Simulation summary

## Si2CGe [P3m1, No. 156]
DFT-LDA results
DOS within ~0.2 eV of EF: 0.255 states/eV per atom

## CdSnSSe [P4/mmm], on the lattice of PbSnSSe
GGA-PBE results
DOS within ~0.2 eV of EF: 0.179 states/eV per atom
average band velocity magnitude at EF: 6.728 10⁵ m/s

## Pb2SbNbO6 [Pmm2, No. 25]
optB86b-vdW results
DOS within ~0.2 eV of EF: 0.212 states/eV per atom

## GaAlNSb [R3m, No. 160]
rev-vdW-DF2 results
DOS within ~0.2 eV of EF: 0.245 states/eV per atom

## Ta2CrC3 [Immm, No. 71], -2% isotropic strain within the (001) plane
GGA-PBEsol results
DOS within ~0.2 eV of EF: 0.421 states/eV per atom
spin polarisation in the vicinity of the Fermi level: 23.16 %
highest spin moment of any atom: 1.930 μB
strain energy: 17.23 meV/atom
avg. in-plane stress (+ = tension): -13.54 GPa

## ZrGeSi [F222]
DFT-LDA results
DOS within ~0.2 eV of EF: 0.344 states/eV per atom

## Ge2Sn [P3m1, No. 156]
GGA-PBE results
DOS within ~0.2 eV of EF: 0.076 states/eV per atom

## Ti4AlSi3 [Pm, No. 6], -0.8% isotropic strain within the (010) plane
r²SCAN results
DOS within ~0.2 eV of EF: 0.504 states/eV per atom
strain energy: 1.796 meV/atom
avg. in-plane stress (+ = tension): -2.115 GPa

## ordered GaAs0.25Sb0.75 [P-43m, No. 215]
PBE+D3(BJ) results
remark: doubtful
DOS within ~0.2 eV of EF: 0.021 states/eV per atom

## Fe2P-type CoNiP
GGA-PBE results
remark: doubtful
DOS within ~0.2 eV of EF: 0.561 states/eV per atom

## HfVSe4 [P4/mmm, No. 123]
GGA-PBE results
remark: doubtful
DOS within ~0.2 eV of EF: 0.353 states/eV per atom
spin polarisation in the vicinity of the Fermi level: 44.64 %

## Pt3IrAl4 [R3, No. 146], uniaxial strain ε = +1% along [0001]
GGA-PBE results
DOS within ~0.2 eV of EF: 0.467 states/eV per atom
strain energy: 0.831 meV/atom
uniaxial stress (tension positive): 1.802 GPa

## A7 Sb
GGA-PBE results
remark: doubtful
DOS within ~0.2 eV of EF: 0.065 states/eV per atom

## Li6CoAs2 [P-62m, No. 189]
DFT-LDA results
remark: doubtful
DOS within ~0.2 eV of EF: 0.516 states/eV per atom

## IrSn4 [Ccce], +1.5% biaxial strain in the (001) plane
r2SCAN+SOC results
DOS within ~0.2 eV of EF: 0.360 states/eV per atom

## Ti2CSn MAX phase [P63/mmc]
PW91 results
DOS within ~0.2 eV of EF: 0.473 states/eV per atom

## CoNiGeSi [P21], -1.5% biaxial strain in the (010) plane
RPBE results
DOS within ~0.2 eV of EF: 0.451 states/eV per atom

## delta′-NbN [P63/mmc, No. 194], +2% isotropic strain within the (0001) plane
GGA-PBEsol results
DOS within ~0.2 eV of EF: 0.239 states/eV per atom
average band velocity magnitude at EF: 4.772 10⁵ m/s
strain energy: 18.31 meV/atom
avg. in-plane stress (+ = tension): 13.73 GPa

## cubic Laves phase CaPt2
GGA-PBEsol results
DOS within ~0.2 eV of EF: 0.716 states/eV per atom
G_Hill: 67.66 GPa
aggregate Young's modulus Y (VRH): 176.8 GPa
C11: 222.4 GPa
C12: 117.6 GPa
C44: 80.28 GPa

## CrWN2 [P-6m2, No. 187], biaxially strained by -1.5% in the (0001) plane, cell otherwise fixed
GGA-PBEsol results
DOS within ~0.2 eV of EF: 0.746 states/eV per atom
average band velocity magnitude at EF: 3.672 10⁵ m/s
highest spin moment of any atom: 0.018 μB
strain energy: 11.42 meV/atom

## Ta2Si3C3Sn2 [R3m, No. 160], same cell size and shape as Ge2Si3C3Sn2
DFT-LDA results
DOS within ~0.2 eV of EF: 0.604 states/eV per atom

## PtCo2Ni [P3m1, No. 156]
GGA-PBEsol results
remark: doubtful
DOS within ~0.2 eV of EF: 0.862 states/eV per atom

## MnS2 [Pnnm, No. 58], +4.5% isotropic strain within the (001) plane
RPBE results
remark: doubtful
DOS within ~0.2 eV of EF: 0.293 states/eV per atom

## SnMoS2Se2 [P3m1]
PBE+D3(BJ) results
DOS within ~0.2 eV of EF: 0.247 states/eV per atom